According to ωB97M-V/SMD//B3LYP-D4, the intermediate in the aqueous cleavage of the Si-N bond of Si(NHSiH3)2(OH)-NHSiH3 (a cluster model of silicon nitride) by acid hydrolysis with H3O⁺ (3 further explicit waters, etchant at 1 mol/L, associative path; at this point: adduct) has a WBI(Si–N_leaving) of 0.43, a charge of the central Si in Knizia's intrinsic atomic orbital scheme of 1.75 e and a leaving-nitrogen IAO charge of -0.93 e. According to HSE06-D3(BJ)//r2SCAN+rVV10, the etch step (*O)Si(OH)3 + H3PO4(g) → *OH + Si(OH)3(OPO(OH)2)(g) (H3PO4 breaking the last Si-O back bond; once the site has reacted with 2 H2O) on amorphous SiO2 surface bearing 4.1 OH per square nanometer (at the Si atom initially coordinated to four O atoms at 1.61, 1.61, 1.63 and 1.65 Å, breaking the 1.63 Å bond, 1.45 nm² supercell) (remark: one patch of a glass that a learned potential made; one site of one small amorphous model; the surface is metastable, as it has a lower form) has a calculated band gap of the thin slab before the reaction step, including surface states of 7.34 eV, a vacuum-aligned HOMO level of the starting slab of -8.99 eV, a lowest unoccupied level of the slab relative to the vacuum level before reaction of -1.65 eV, a calculated HOMO–LUMO gap of the thin slab at the transition state, including surface states of 6.64 eV, a calculated post-step slab gap (thin slab, incl. surface states, free of gaseous products) of 7.54 eV and a highest occupied eigenvalue of the reacted slab, referenced to the vacuum level, with no gas-phase products present of -8.97 eV. At the transition-state theory on r2SCAN+rVV10 level, pentakis(dimethylamido)tantalum adsorbed on a full inhibitor layer of butanethiol (bound by BuSH → C4H9S* + ½ H2; 6.1 per nm²), less one molecule per cell, on bare (111) face of copper (supercell area 1.48 nm², p_gas = 10 Pa) (remark: not checked against measurements; with estimated vibrations) shows a log10 of the equilibrium fractional coverage by the intact molecule at 250 °C, ignoring reactions of -10.8. According to RPBE at r2SCAN's lattice, P on Si's site next to interstitial H in HfSiO4 in I41/amd (charge 0, Cs symmetry, local vibrational mode: the 2nd highest of 6, a bend or wag of H across its bond to P) has a harmonic frequency ω of 1475 cm^-1. According to r2SCAN, SiC in P63mc (4H) has a Bader charge of C (on the site beside 4 Si) of -2.76 e and a Bader charge of Si (on the site beside 4 C) of 2.77 e. According to HSE06 on r2SCAN geometries, an In atom (with a share of the trapped electrons; neighbours O at 2.09, 2.10, 2.17 and 2.62 Å; nearest metal In at 2.73 Å; 3.89 Å from the defect) at an O vacancy holding one H (charge -1; as H on metal; the missing O was bonded to 1 Ga and 3 Zn; nearest metals Zn at 1.7 Å, Zn at 1.8 Å, Zn at 2.3 Å, Ga at 2.8 Å and In at 3.5 Å) in amorphous 1:2:1 indium-gallium-zinc oxide (remark: such values missed their lab check, which had only other elements; a learned potential made the glass; metals trap two of the electrons, and in HSE06 such forms are almost never as stable as charge +1) has a ¹¹⁵In quadrupolar coupling constant C_Q of 353 MHz and a η (EFG) of 0.83. According to r2SCAN+rVV10, the (001) surface of brookite (Pbca) TiO2 (long axis a, with water at a chemical potential of -1.0 eV from a free molecule's energy at 0 K, lowest termination found) (remark: this method missed its lab check) has a surface energy of 1.05 J/m². According to HSE06 on r2SCAN geometries, a Zn atom (neighbours O at 1.92, 1.95 and 1.99 Å; H at 1.61 Å; nearest metal Zn at 2.50 Å; 1.61 Å from the defect) at an O vacancy holding one H (charge +1; as H on metal; the missing O was bonded to 1 In and 3 Zn; nearest metals Zn at 1.7 Å, In at 2.1 Å, Zn at 2.2 Å, Zn at 2.5 Å and Zn at 3.1 Å) in indium zinc oxide (amorphous, 1 In per 3 Zn) (remark: such values missed their lab check; a learned potential made the glass) has a ⁶⁷Zn quadrupole coupling constant (C_Q) of 14.6 MHz and a η (EFG) of 0.71. At the r2SCAN+rVV10 level, the reaction Ru(chd)(CO)3 → Ru(chd)(CO)2* + CO* (Ru(chd)(CO)3 = tricarbonyl(1,3-cyclohexadiene)ruthenium) at a full inhibitor layer of trimethoxy(propyl)silane (bound by Si(nPr)(OMe)3 → SiC6H15O3* + ½ H2; 1.9 per nm²), less one molecule per cell, on bare (0001) face of ruthenium (1.57 nm² supercell) (remark: not checked against measurements) shows a ΔEr for forming the adsorbed products from the non-interacting reactants of -4.49 eV. At the HSE06 (partly with r2SCAN force constants) + T-matrix and Boltzmann transport level, interstitial hydrogen (H(i)) in beta-Si3N4 (+1 charge state, excluding phonon scattering by free carriers, isotropic average) (remark: the same calculation in r2SCAN missed its lab check on dopants that give free carriers; the defect's scattering is probably a little low; this method makes the pure crystal's conductivity far too high) shows a lattice heat conductivity for 1 × 10¹⁷ defects per cubic centimetre at 300 K of 204 W/(m·K), a lattice thermal conductivity at 300 K for a defect concentration of 1 × 10¹⁸ cm⁻³ of 204 W/(m·K), a κL at 300 K with 1 × 10¹⁹ defects/cm³ of 201 W/(m·K), a phonon thermal conductivity at 300 K and a defect density of 1 × 10²⁰ cm⁻³ of 176 W/(m·K) and a lattice thermal conductivity κL (300 K, 1e21 defects/cm³) of 108 W/(m·K). At the ωB97M-V/SMD//B3LYP-D4 level, the aqueous cleavage of the Ge-Ge bond of Ge(GeH3)(OH)2-GeH3 (a cluster model of germanium) by F⁻ with NH4⁺ (associative mechanism, 3 additional explicit waters, preformed etchant complex at 1 mol/L) (remark: this method missed its lab check) shows an electronic energy of the product complex relative to the isolated reactants of -20.6 kJ/mol. According to rev-vdW-DF2, atomic Cl adsorbate/NiAl(110) (mixed Al/Ni termination) has a smallest bond length between Cl of the adsorbate and Al of the surface of 2.32 Å and a smallest bond length between Cl of the adsorbate and Ni of the surface of 2.52 Å.